Calculated properties

A C atom (in C6H20AlN3; bonded to 3 H and N; C-N 1.45 Å; one of 2 alike) of reacted Al(NMe2)3 (turned into C6H20AlN3 (with H2 from the slab, on O)) on non-crystalline SiO₂ carrying 4.1 OH per nm² of surface (at a coverage of 0.69/nm²) was studied in r2SCAN ΔSCF on r2SCAN+rVV10 geometries (remark: not checked against measurements; one small patch, and a learned potential made the glass; the surface is metastable, as it has a lower form; other products may be lower), where its shift in carbon 1s binding energy from that of C bonded to 3 H and N in vapor-phase tris(dimethylamino)aluminum (TDMAA) equals 0.04 eV, its initial-state part of the C 1s shift (relative to C bonded to 3 H and N in gaseous Al(NMe2)3) equals 0.54 eV and its final-state (screening) part of the C 1s shift (relative to C bonded to 3 H and N in gaseous Al(NMe2)3) equals -0.50 eV.
Within PBEsol ΔSCF on r2SCAN+rVV10 geometries, a C atom (in C9H24HfN3; bonded to 3 H and C; one of 3 alike) of the adsorbed product of the step O-H* + Hf(NEtMe)4 → O-Hf(NEtMe)3* + HNEtMe on hydroxylated α-Al₂O₃(0001) surface with 15.3 bridging OH groups per nm² (at a coverage of 0.73/nm²) (remark: not checked against measurements; the product may have lower forms) is found to have a C 1s core-level shift vs. C bound to 3 H and another C in gas-phase TEMAH of -1.41 eV.
Within r2SCAN ΔSCF on r2SCAN+rVV10 geometries, a C atom (in C2H6ClSi; bonded to 3 H and Si; one of 2 alike) of reacted SiMe2Cl2 (split into C2H6ClSi (on O and Ru) and Cl (on Ru)) on (2×2)-O/Ru(0001) (0.25 ML, hcp hollow) (at a coverage of 0.99/nm²) (remark: not checked against measurements; other products may be lower; the hole is probably overscreened in this small cell) is found to have a core-level C 1s binding-energy shift (relative to C bonded to 3 H and Si in gaseous SiMe2Cl2, after adding the adsorbate-free surface's work function) of -0.87 eV and a final-state (screening) part of the C 1s shift (relative to C bonded to 3 H and Si in gaseous SiMe2Cl2, after adding the adsorbate-free surface's work function) of -1.56 eV.
A C atom (in C8H8O2Ru; bonded to O and Ru; one of 2 alike) of the adsorbed product of the step Ru(chd)(CO)3 → Ru(chd)(CO)2* + CO (chd = 1,3-cyclohexadiene) on (-111)-oriented monoclinic HfO₂ after surface hydroxylation (2.3 × 10¹⁴ terminal and 2.3 × 10¹⁴ bridging OH groups/cm²) (at a coverage of 0.76/nm²) was studied in PBEsol ΔSCF on r2SCAN+rVV10 geometries (remark: not checked against measurements; the product may have lower forms), where its core-level C 1s binding-energy shift (relative to C bonded to O and Ru in gaseous Ru(chd)(CO)3) equals -1.23 eV.